Al(N(CH₃)₂)3(ads) → Al(N(CH₃)₂)2(ads) + N(CH₃)₂(ads) on NiAl(110) (Al/Ni termination) precovered with 3.0 CH₂CHCH₂ per nm², 1.64 nm² of surface per periodic cell by harmonic transition-state theory on optB88-vdW//rev-vdW-DF2 (remark: the same calculation in rev-vdW-DF2 missed its lab check on clean surfaces' barriers; the layer rearranges into a higher form than its reference, and a lower one may exist; may be too fast, as any rise to the separated fragments isn't counted) => log10(k_1/s⁻¹), forward step, T = 200 °C 3.3, log10(k_1/s⁻¹), forward step, T = 300 °C 5.1, log10(k_1/s⁻¹), forward step, T = 400 °C 6.4, log₁₀ of the reaction probability per gas-surface collision at 300 °C, without blocking by the layer 0.0
reaction Ir(C2H4)2(acac)* → Ir(C2H4)2* + acac* on Ir(211) precovered with 4.4 Al per nm², 1.82 nm² cell, acac: acetylacetonate by harmonic transition-state theory on rev-vdW-DF2 (remark: this method missed its lab check on clean surfaces' barriers; an adsorbed state may be short-lived; the barrier may be far too high, as the path may not begin at the reactant's lowest pose; no saddle was found on the path; may be too fast, as any rise to the separated fragments isn't counted) => log10(k_1/s⁻¹), forward step, T = 200 °C 10.1, log10(k_1/s⁻¹), forward step, T = 300 °C 11.1, log10(k_1/s⁻¹), forward step, T = 400 °C 11.8
SiH₂Br₂* dissociation into SiHBr₂* and H* on the Si-terminated C49-TiSi₂(021) surface (a < c < b) by harmonic transition-state theory on rev-vdW-DF2 (remark: this method missed its lab check on barriers; the path may rise further; only an estimate, as no saddle converged) => log10(k_1/s⁻¹), forward step, T = 200 °C 8.4, log10(k_1/s⁻¹), forward step, T = 300 °C 9.0, log10(k_1/s⁻¹), forward step, T = 400 °C 9.4, lg(k_rev/s⁻¹) at 300 °C, site-normalised, unit coverages 0.3, base-10 logarithm of the reactive sticking coefficient at 300 °C -4.1
loss of one H atom from adsorbed H₂O₂ to the Rh(111) surface, leaving OOH* and H*, at a PF₃ precoverage of 3.0 per nm², 1.01 nm² of surface per periodic cell by harmonic transition-state theory on optB88-vdW//rev-vdW-DF2 (remark: the same calculation in rev-vdW-DF2 missed its lab check on clean surfaces' barriers; only an estimate, as no saddle converged; further bonds break past the saddle) => log10(k_1/s⁻¹), forward step, T = 200 °C 8.4, log10(k_1/s⁻¹), forward step, T = 300 °C 9.0, log10(k_1/s⁻¹), forward step, T = 400 °C 9.4
reaction ZrCpCl2* + Al(CH3)2Cl2* → Zr(CH3)CpCl2* + Al(CH3)Cl2* on Al-terminated D023-ZrAl3(110) by harmonic transition-state theory on RPBE//rev-vdW-DF2 => log10(k_f/s⁻¹) at 200 °C, per site at unit coverages -7.2, log10(k_f/s⁻¹) at 300 °C, per site at unit coverages -3.8, log10(k_f/s⁻¹) at 400 °C, per site at unit coverages -1.5, lg(k_rev/s⁻¹) at 300 °C, site-normalised, unit coverages 1.3
reaction Cu(P(CH3)3)(Cp)* → Cu(Cp)* + P(CH3)3* on Al-terminated θ-CuAl2(001) precovered with 6.6 CH3 per nm², 1.83 nm² of surface per periodic cell by harmonic transition-state theory on optB88-vdW//rev-vdW-DF2 (remark: the same calculation in rev-vdW-DF2 missed its lab check on clean surfaces' barriers; the surface itself rearranges; the layer rearranges into a higher form than its reference, and a lower one may exist; may be too fast, as any rise to the separated fragments isn't counted) => log10(k_1/s⁻¹), forward step, T = 200 °C 3.2, log10(k_1/s⁻¹), forward step, T = 300 °C 4.6, log10(k_1/s⁻¹), forward step, T = 400 °C 5.7, log₁₀ of the reaction probability per gas-surface collision at 300 °C, without blocking by the layer -5.4
the reaction cyclo[CH2CH2CH2CH2CH2CH2]* → cyclo[CH2CH2CH2CH2CH2CH]* + H* on Al/Ru-terminated RuAl(110) by harmonic transition-state theory on optB88-vdW//rev-vdW-DF2 (remark: the same calculation in rev-vdW-DF2 missed its lab check on barriers) => log10(k_1/s⁻¹), forward step, T = 200 °C 5.5, log10(k_1/s⁻¹), forward step, T = 300 °C 6.8, log10(k_1/s⁻¹), forward step, T = 400 °C 7.7, lg(k_rev/s⁻¹) at 300 °C, site-normalised, unit coverages 8.9, base-10 logarithm of the reactive sticking coefficient at 300 °C -1.7
elementary step SiH₃Cl* → SiH₂Cl* + H* on the Si termination of tetragonal WSi₂(112) at 8.0 nm⁻² Cl precoverage, 1.24 nm² of surface per periodic cell by harmonic transition-state theory on rev-vdW-DF2 (remark: this method missed its lab check on clean surfaces' barriers; the surface itself rearranges; the layer has a lower arrangement that the search missed; the layer rearranges into a higher form than its reference, and a lower one may exist; may include a further rebuilding of the surface) => log10(k_1/s⁻¹), forward step, T = 200 °C -2.3, log10(k_1/s⁻¹), forward step, T = 300 °C 0.2, log10(k_1/s⁻¹), forward step, T = 400 °C 1.9
the reaction MoCl4* + Si* → MoCl3* + SiCl* on Mo(321) precovered with 5.4 Si per nm², 1.11 nm² cell by harmonic transition-state theory on RPBE//rev-vdW-DF2 (remark: it may split as it lands; may be too fast, as any rise to the separated fragments isn't counted) => log10(k_f/s⁻¹) at 200 °C, per site at unit coverages 10.6, log10(k_f/s⁻¹) at 300 °C, per site at unit coverages 10.9, log10(k_f/s⁻¹) at 400 °C, per site at unit coverages 11.2
the reaction Ta(HN(CH3)2)(N(CH3)2)2(NH)* → Ta(N(CH3)2)2(NH)* + HN(CH3)2* on N-terminated ε-TaN(10-11) by harmonic transition-state theory on optB88-vdW//rev-vdW-DF2 (remark: the same calculation in rev-vdW-DF2 missed its lab check on barriers) => log10(k_1/s⁻¹), forward step, T = 200 °C 11.0, log10(k_1/s⁻¹), forward step, T = 300 °C 11.6, log10(k_1/s⁻¹), forward step, T = 400 °C 12.1, lg(k_rev/s⁻¹) at 300 °C, site-normalised, unit coverages 0.3
the reaction SiH4* + Cl* → SiH3* + HCl* on Si-terminated Mo3Si(110) precovered with 8.9 Cl per nm², 1.35 nm² cell by harmonic transition-state theory on optB88-vdW//rev-vdW-DF2 (remark: the same calculation in rev-vdW-DF2 missed its lab check on clean surfaces' barriers; the layer rearranges into a higher form than its reference, and a lower one may exist) => log10(k_f/s⁻¹) at 200 °C, per site at unit coverages -12.8, log10(k_f/s⁻¹) at 300 °C, per site at unit coverages -8.8, log10(k_f/s⁻¹) at 400 °C, per site at unit coverages -6.0, lg(k_rev/s⁻¹) at 300 °C, site-normalised, unit coverages -3.5
conversion of adsorbed Hf(NH₂)Br₃ and adsorbed hydrogen into adsorbed Hf(NH₂)Br₂ and adsorbed HBr on Hf/N-terminated HfN(100) by harmonic transition-state theory on r2SCAN+rVV10//rev-vdW-DF2 (remark: the same calculation in rev-vdW-DF2 missed its lab check on barriers; a lower path, on which other bonds change too, may exist; freeing the products takes more than this barrier; a reactant or product has no intact minimum) => log10(k_f/s⁻¹) at 200 °C, per site at unit coverages -24.6, log10(k_f/s⁻¹) at 300 °C, per site at unit coverages -17.9, log10(k_f/s⁻¹) at 400 °C, per site at unit coverages -13.2
elementary step CHCHCHCHCHCH* + * → CHCHCHCHCCH* + H* on W(110) by harmonic transition-state theory on r2SCAN+rVV10//rev-vdW-DF2 (remark: the same calculation in rev-vdW-DF2 missed its lab check on barriers) => log10(k_1/s⁻¹), forward step, T = 200 °C 12.2, log10(k_1/s⁻¹), forward step, T = 300 °C 12.3, log10(k_1/s⁻¹), forward step, T = 400 °C 12.4, lg(k_rev/s⁻¹) at 300 °C, site-normalised, unit coverages 2.1
the reaction CHCHCHC* → CCHCHC* + H* on Pt(111) by harmonic transition-state theory on rev-vdW-DF2 (remark: this method missed its lab check on barriers) => log10(k_1/s⁻¹), forward step, T = 200 °C 9.1, log10(k_1/s⁻¹), forward step, T = 300 °C 9.7, log10(k_1/s⁻¹), forward step, T = 400 °C 10.2, lg(k_rev/s⁻¹) at 300 °C, site-normalised, unit coverages 7.2
Si₂Cl₆* → 2 SiCl₃* reaction on silicon-terminated TaSi₂(101̄2) carrying a 2.6 nm⁻² N(CH₃)₂ precoverage, 1.53 nm² of surface per periodic cell by harmonic transition-state theory on r2SCAN+rVV10//rev-vdW-DF2 (remark: the same calculation in rev-vdW-DF2 missed its lab check on clean surfaces' barriers; a lower path, on which other bonds change too, may exist; only an estimate, as no saddle converged; may be too fast, as any rise to the separated fragments isn't counted) => log10(k_1/s⁻¹), forward step, T = 200 °C -4.4, log10(k_1/s⁻¹), forward step, T = 300 °C -1.3, log10(k_1/s⁻¹), forward step, T = 400 °C 0.8, log₁₀ of the reaction probability per gas-surface collision at 300 °C, without blocking by the layer -12.6
reaction Al(N(CH3)2)(acac)* → Al(N(CH3)2)* + acac* on Al-terminated Ni2Al3(10-11), acac: acetylacetonate by harmonic transition-state theory on RPBE//rev-vdW-DF2 => log10(k_1/s⁻¹), forward step, T = 200 °C 1.2, log10(k_1/s⁻¹), forward step, T = 300 °C 3.4, log10(k_1/s⁻¹), forward step, T = 400 °C 5.0, lg(k_rev/s⁻¹) at 300 °C, site-normalised, unit coverages 4.8